Computed values

crystal; symmetry; case; method; remark; result
YbSi; No. 63; -; WC; doubtful: the average over energy may be far from the value at the Fermi level itself, and can even change the other way; density of states within about 0.2 eV of the Fermi energy 2.870 states/eV per atom
Ca2BiNbO6; P4/mmm; -; GGA-PBE; doubtful; density of states within about 0.2 eV of the Fermi energy 0.142 states/eV per atom
InVO3; No. 161; -; GGA-PBEsol; -; "density of states within about 0.2 eV of the Fermi energy 0.605 states/eV per atom; DOS spin polarization near EF 96.78 %; largest atomic spin magnetic moment 1.455 Bohr magnetons"
MoReS3Se; No. 156; (0001) biaxial strain, ε = +1.5%; rev-vdW-DF2; -; density of states within about 0.2 eV of the Fermi energy 0.477 states/eV per atom
Ti4C3N; No. 166; biaxially strained by -2.25% in the (0001) plane, cell otherwise fixed; GGA-PBE; -; "density of states within about 0.2 eV of the Fermi energy 0.218 states/eV per atom; elastic strain energy 21.74 meV/atom; mean in-plane stress (negative in compression) -15.92 GPa"
Ag6InSn; P4/mmm; +3% biaxial strain in the (001) plane; DFT-LDA; -; "density of states within about 0.2 eV of the Fermi energy 0.299 states/eV per atom; elastic strain energy 5.343 meV/atom; mean in-plane stress (negative in compression) 1.556 GPa"
FeCoNi2; No. 51; (001) biaxial strain, ε = -1.6%; GGA-PBEsol; -; "density of states within about 0.2 eV of the Fermi energy 0.709 states/eV per atom; DOS spin polarization near EF -50.60 %; largest atomic spin magnetic moment 2.660 Bohr magnetons; mean in-plane stress (negative in compression) -7.661 GPa"
Ta2VC3; No. 71; -; GGA-PBE; -; density of states within about 0.2 eV of the Fermi energy 0.444 states/eV per atom
TaHfTe4; No. 10; -; SCAN; -; density of states within about 0.2 eV of the Fermi energy 0.478 states/eV per atom
Si3C2Ge; No. 119; uniaxial [110] strain of +1.6%, laterally clamped; vdW-DF; -; density of states within about 0.2 eV of the Fermi energy 0.198 states/eV per atom
Ga2Sb2SeTe5; Pm; -; PBE+D3(BJ); -; density of states within about 0.2 eV of the Fermi energy 0.320 states/eV per atom
Pd3Cu3Sb2; No. 25; -; DFT-LDA; -; density of states within about 0.2 eV of the Fermi energy 0.380 states/eV per atom
Ru3Co; No. 25; fixed Ru3Rh cell; BLYP; -; "density of states within about 0.2 eV of the Fermi energy 1.247 states/eV per atom; average electron speed at the Fermi level 3.328 10⁵ m/s; DOS spin polarization near EF -0.54 %; largest atomic spin magnetic moment 1.024 Bohr magnetons"
Y4PTe3; No. 221; -; WC; doubtful; density of states within about 0.2 eV of the Fermi energy 0.452 states/eV per atom
CaVO2Se; No. 38; -; GGA-PBE; -; "density of states within about 0.2 eV of the Fermi energy 0.294 states/eV per atom; DOS spin polarization near EF 86.43 %; largest atomic spin magnetic moment 0.952 Bohr magnetons"
FeNiB; No. 46; at 16 GPa; GGA-PBE; -; "density of states within about 0.2 eV of the Fermi energy 0.759 states/eV per atom; DOS spin polarization near EF -30.86 %; largest atomic spin magnetic moment 1.694 Bohr magnetons"
SrTiN2; P-6m2; -; DFT-LDA; -; "density of states within about 0.2 eV of the Fermi energy 0.231 states/eV per atom; average electron speed at the Fermi level 2.320 10⁵ m/s"
Pd2CuAl; No. 187; at 4 GPa; GGA-PBE; -; density of states within about 0.2 eV of the Fermi energy 0.493 states/eV per atom
ZrTiSe4; No. 123; -; GGA-PBEsol; -; "density of states within about 0.2 eV of the Fermi energy 0.743 states/eV per atom; DOS spin polarization near EF 69.31 %; largest atomic spin magnetic moment 0.425 Bohr magnetons"
ZrSnSe4; No. 65; -; revTPSS; -; density of states within about 0.2 eV of the Fermi energy 0.166 states/eV per atom
PbCuHfO4; No. 107; fixed BaCuHfO4 cell; AM05; -; density of states within about 0.2 eV of the Fermi energy 0.122 states/eV per atom
AuAg3In4; No. 156; uniaxial strain ∥ [0001]: +2.4%; RPBE; -; density of states within about 0.2 eV of the Fermi energy 0.298 states/eV per atom
TiPtSe4; P2/m; -; r²SCAN; doubtful; density of states within about 0.2 eV of the Fermi energy 0.145 states/eV per atom
ZrNb2MoN4; Cm; +2% biaxial strain in the (100) plane; GGA-PBE; -; "density of states within about 0.2 eV of the Fermi energy 0.384 states/eV per atom; elastic strain energy 13.67 meV/atom; mean in-plane stress (negative in compression) 9.041 GPa"
MnP-type platinum monogermanide; -; -; r²SCAN; -; density of states within about 0.2 eV of the Fermi energy 0.236 states/eV per atom
nickeline (nickel monoarsenide); No. 194; (0001) biaxial strain, ε = -3%; GGA-PBEsol; -; "density of states within about 0.2 eV of the Fermi energy 0.498 states/eV per atom; elastic strain energy 20.35 meV/atom; mean in-plane stress (negative in compression) -7.796 GPa"
HfNbTi2Si4; No. 47; (100) biaxial strain, ε = +0.8%; GGA-PBEsol; -; "density of states within about 0.2 eV of the Fermi energy 0.573 states/eV per atom; elastic strain energy 1.162 meV/atom; mean in-plane stress (negative in compression) 1.659 GPa"
Zn3Au3Si2; No. 47; at 8 GPa; GGA-PBEsol; doubtful: the k-mesh, or the interpolation on it, may be too coarse; density of states within about 0.2 eV of the Fermi energy 0.335 states/eV per atom
Pt3PdSi4; No. 6; +1.2% [001]/[100] shear strain; GGA-PBEsol; -; "density of states within about 0.2 eV of the Fermi energy 0.233 states/eV per atom; elastic strain energy 0.687 meV/atom; shearing stress 1.208 GPa"
LiY3Pd2Cd2; No. 166; -; GGA-PBE; -; density of states within about 0.2 eV of the Fermi energy 0.862 states/eV per atom
NbWAl6; No. 123; at 16 GPa; GGA-PBEsol; -; density of states within about 0.2 eV of the Fermi energy 0.407 states/eV per atom
SnCd3Se2Te2; No. 99; (001) biaxial strain, ε = +2%; DFT-LDA; -; "density of states within about 0.2 eV of the Fermi energy 0.245 states/eV per atom; elastic strain energy 7.463 meV/atom; mean in-plane stress (negative in compression) 2.416 GPa"